compound	system	method	remark	saddle-point energy with respect to the gaseous reactant [eV]
the reaction IrCp(CO)2* → IrCp(CO)* + CO* on Ir(111) precovered with 5.6 NH per nm²	1.61 nm² cell	rev-vdW-DF2	this method missed its lab check on clean surfaces' barriers; the layer has a lower arrangement that the search missed; counts from the reactant's rearranged layer; the top may be too high, as its layer is in a higher form than the reactant's; the search may have missed a lower arrangement of the layer	-1.84
the reaction Ru(CH2CHCH2)2(cod)* → Ru(CH2CHCH2)(CH2CCH2)(cod)* + H* on Ru(0001) precovered with 1.9 CH2CHCH2 per nm²	1.59 nm² cell, cod: 1,5-cyclooctadiene	RPBE//rev-vdW-DF2	any barrier to entering the layer is left out	1.51
the reaction Si2H6* → SiH3SiH2* + H* on Mo(321) precovered with 10.8 F per nm²	1.11 nm² cell	optB88-vdW//rev-vdW-DF2	the same calculation in rev-vdW-DF2 missed its lab check on clean surfaces' barriers; the saddle is mainly another motion than the bond's breaking	-0.85
surface reaction H2O(ads) → OH(ads) + H(ads) on Cp-covered Rh(211) (1.7 Cp nm⁻²)	surface cell area 1.78 nm²	RPBE//rev-vdW-DF2	the search may have missed a lower arrangement of the layer; any barrier to entering the layer is left out	0.65
reaction Ni(CH2CHCH2)(Cp)* → Ni(CH2CHCH2)* + (Cp)* on Ni/Si-terminated NiSi(111) precovered with 3.5 CH3 per nm²	surface cell area 1.16 nm²	RPBE//rev-vdW-DF2	the barrier may be far too high, as the path may not begin at the reactant's lowest pose; the layer rearranges into a higher form than its reference, and a lower one may exist	1.67
the reaction SiH3N(CH3)2* → SiH2N(CH3)2* + H* on Si-terminated C54-TiSi2(111) precovered with 3.9 (Cp) per nm²	1.82 nm² cell	optB88-vdW//rev-vdW-DF2	the same calculation in rev-vdW-DF2 missed its lab check on clean surfaces' barriers; the layer has a lower arrangement that the search missed; getting through the layer probably has a higher barrier	0.21
Al(C2H5)3* ⟶ Al(C2H5)2* + C2H5* on Al/Sc-terminated Al3Sc(111) with a Cp areal density of 2.5 per nm²	surface cell area 2.03 nm²	optB88-vdW//rev-vdW-DF2	the same calculation in rev-vdW-DF2 missed its lab check on clean surfaces' barriers; any barrier to entering the layer is left out	-0.86